InGaZnO4 (R3m) with Ti on 25% of the Zn sites (3.1×10²¹ cm⁻³), crystal with Ga and Zn in separate layers, periodic array of neutral dopants, at the undoped r2SCAN lattice, site symmetry m, no spin-orbit coupling | DFT-r2SCAN (remark: not checked against measurements; another form is close in energy, and other methods may prefer it; the valence band edge is ill-defined) | mean energy of the second-lowest majority-spin titanium d level in the conduction band above the valence band maximum: 4.09 eV | onset of the second-lowest majority-spin Ti d-derived conduction-band level above the VBM: 3.85 eV | top of the second-lowest majority-spin Ti d level in the conduction band above the valence band edge: 4.36 eV | titanium (Ti) d level filling, second-lowest majority-spin level in the conduction band: 0.0 % | percentage of the second-lowest majority-spin Ti d level in the conduction band residing on the Ti atom: 73 %